Formula  Symmetry  System  Method  Remark  Result
wurtzite AlN  P63mc, hexagonal  molybdenum-on-aluminum substitution, ground-state configuration in each charge state  DD-r2SCAN  not checked against measurements  lowest eigenvalue of the elastic dipole tensor in charge state -1, with the Fermi level at the VBM (positive for lattice expansion) 3.8 eV; middle of the three eigenvalues of the elastic dipole P, charge state q = -1, Fermi level pinned at the VBM, P > 0 for expansion 17.5 eV; P_1 in the -1 charge state for E_F = E_v (elastic dipole principal values ordered P_1 ≥ P_2 ≥ P_3, positive for dilatation of the crystal) 20.3 eV
4H-CSi  P63mc, hexagonal  hydrogen interstitial neighboring an oxygen-on-carbon substitution, ground-state configuration in each charge state  hybrid DFT (HSE06)  not checked against measurements  lowest eigenvalue of the elastic dipole tensor in charge state -1, with the Fermi level at the VBM (positive for lattice expansion) -7.5 eV; middle of the three eigenvalues of the elastic dipole P, charge state q = -1, Fermi level pinned at the VBM, P > 0 for expansion 4.8 eV; P_1 in the -1 charge state for E_F = E_v (elastic dipole principal values ordered P_1 ≥ P_2 ≥ P_3, positive for dilatation of the crystal) 23.5 eV
HfO2  Pca21  interstitial Mn, in the lowest form on its migration path  hybrid DFT (HSE06)  a rival form or path lies close; the supercell may bias an open shell's anisotropy; not checked against measurements  lowest principal elastic dipole moment at charge 0 (positive sign: defect expands the lattice) 9.6 eV; middle principal value of the elastic dipole tensor P_ij at q = 0 (positive = expands the crystal) 12.1 eV; highest principal component of the elastic dipole tensor, P_max (charge state 0, positive for expansion of the host) 18.6 eV
diamond cubic Si  Fd-3m  As on Si's site next to Zn on Si's site, in its lowest form at each charge  DFT (r2SCAN)  the spin is unsure  lowest eigenvalue of the elastic dipole tensor in charge state +1, with the Fermi level at the VBM (positive for lattice expansion) 0.2 eV; middle of the three eigenvalues of the elastic dipole P, charge state q = +1, Fermi level pinned at the VBM, P > 0 for expansion 0.2 eV; P_1 in the +1 charge state for E_F = E_v (elastic dipole principal values ordered P_1 ≥ P_2 ≥ P_3, positive for dilatation of the crystal) 7.7 eV
beta-Ga2O3  C2/m  Ag on Ga's site, in its lowest form at each charge  DFT (r2SCAN)  the supercell may bias an open shell's anisotropy; not checked against measurements  lowest eigenvalue of the elastic dipole tensor in charge state +1, with the Fermi level at the VBM (positive for lattice expansion) 2.8 eV; middle of the three eigenvalues of the elastic dipole P, charge state q = +1, Fermi level pinned at the VBM, P > 0 for expansion 5.4 eV; P_1 in the +1 charge state for E_F = E_v (elastic dipole principal values ordered P_1 ≥ P_2 ≥ P_3, positive for dilatation of the crystal) 9.9 eV
wurtzite GaN  P63mc, hexagonal  hydrogen interstitial neighboring an oxygen-on-nitrogen substitution, ground-state configuration in each charge state  DFT (r2SCAN)  not checked against measurements  lowest principal elastic dipole moment at charge 0 (positive sign: defect expands the lattice) 2.5 eV; middle principal value of the elastic dipole tensor P_ij at q = 0 (positive = expands the crystal) 5.1 eV; highest principal component of the elastic dipole tensor, P_max (charge state 0, positive for expansion of the host) 6.6 eV
beta-N4Si3  -  silicon monovacancy, ground-state configuration in each charge state  hybrid DFT (HSE06)  the supercell may bias an open shell's anisotropy; not checked against measurements  lowest principal elastic dipole moment at charge 0 (positive sign: defect expands the lattice) -10.4 eV; middle principal value of the elastic dipole tensor P_ij at q = 0 (positive = expands the crystal) 1.1 eV; highest principal component of the elastic dipole tensor, P_max (charge state 0, positive for expansion of the host) 2.4 eV
B4 OZn  -  oxygen monovacancy, ground-state configuration in each charge state  DFT (r2SCAN)  not checked against measurements  lowest eigenvalue of the elastic dipole tensor in charge state +2, with the Fermi level at the VBM (positive for lattice expansion) 12.0 eV; middle of the three eigenvalues of the elastic dipole P, charge state q = +2, Fermi level pinned at the VBM, P > 0 for expansion 14.7 eV; P_1 in the +2 charge state for E_F = E_v (elastic dipole principal values ordered P_1 ≥ P_2 ≥ P_3, positive for dilatation of the crystal) 14.7 eV
alpha-Al2O3  -  cobalt interstitial, ground-state configuration in each charge state  hybrid DFT (HSE06)  the supercell may bias an open shell's anisotropy; not checked against measurements  lowest eigenvalue of the elastic dipole tensor in charge state +2, with the Fermi level at the VBM (positive for lattice expansion) 9.2 eV; middle of the three eigenvalues of the elastic dipole P, charge state q = +2, Fermi level pinned at the VBM, P > 0 for expansion 9.2 eV; P_1 in the +2 charge state for E_F = E_v (elastic dipole principal values ordered P_1 ≥ P_2 ≥ P_3, positive for dilatation of the crystal) 38.6 eV